Within r²SCAN, intermetallic Sc6Ru5Ir (Immm, no. 71) is found to have a nearest neighbours (Sc–Ru) of 2.76 Å and a nearest neighbours (Sc–Ir) of 2.78 Å.
Within r²SCAN, intermetallic Sr2YPt4Zn3 (P-4m2, no. 115) is found to have a nearest neighbours (Pt–Zn) of 2.55 Å, a nearest neighbours (Y–Pt) of 2.77 Å and a nearest neighbours (Sr–Zn) of 3.25 Å.
Within r2SCAN+rVV10, Na2LaYTe4 (P2/m) is found to have a nearest neighbours (Y–Te) of 3.10 Å, a nearest neighbours (Na–Te) of 3.19 Å and a nearest neighbours (La–Te) of 3.20 Å.
Within r²SCAN, intermetallic Sr3Ag11 (Immm, no. 71) is found to have a nearest neighbours (Ag–Ag) of 2.77 Å and a nearest neighbours (Sr–Ag) of 3.24 Å.
NiCrCl6 (nickel chromium chloride) (P-31m, no. 162) was studied in r2SCAN+U+rVV10, where its nearest neighbours (Cr–Cl) equals 2.33 Å and its nearest neighbours (Ni–Cl) equals 2.34 Å.
Within r²SCAN, La2Rh3PdGe4 (lanthanum rhodium palladium germanide) (P-4m2, no. 115) is found to have a nearest neighbours (Rh–Ge) of 2.46 Å, a nearest neighbours (Pd–Ge) of 2.53 Å and a nearest neighbours (La–Ge) of 3.26 Å.
FrSnSe2S (P-1) was studied in r2SCAN+rVV10, where its nearest neighbours (Se–Se) equals 2.40 Å, its nearest neighbours (Sn–S) equals 2.43 Å, its nearest neighbours (Sn–Se) equals 2.54 Å and its nearest neighbours (Fr–S) equals 3.59 Å.
DyY2In3Te6 (dysprosium yttrium indium telluride) (C2/m, no. 12) was studied in r2SCAN+rVV10, where its nearest neighbours (Dy–Te) equals 3.08 Å, its nearest neighbours (Y–Te) equals 3.09 Å and its nearest neighbours (In–Te) equals 3.37 Å.